| compound | space group | system | method | remark | axial ¹⁸¹Ta hyperfine coupling b (A∥ = a + 2b) [MHz] |
|---|---|---|---|---|---|
| monoclinic HfO2 | P21/c | interstitial Ta, charge -2, spin 1/2, about C1 symmetry, nucleus: Ta with 5 O at 2.12 to 2.22 Å and 3 Hf at 2.56 to 2.84 Å, part of the defect and with the most spin | r2SCAN on HSE06 geometries | transition-metal guests' couplings missed their lab check; this charge is never the stable one; the orbital term is left out, and may be large; the isotropic part lacks core polarization; in a test radical the isotropic part was over 25% off the all-electron value | 34.3 |